compound & system & method & remark & ε(1+/0) − E$_v$ [eV] & acceptor ionization energy (0/1−) [eV] \\
\hline
O$_{0.6}$Sc$_{0.4}$ glass & zirconium at the scandium position (ZrSc), site average & r2SCAN meta-GGA & the same calculation in HSE06 failed its lab check; a learned potential made the glass & 3.89 & 4.08 \\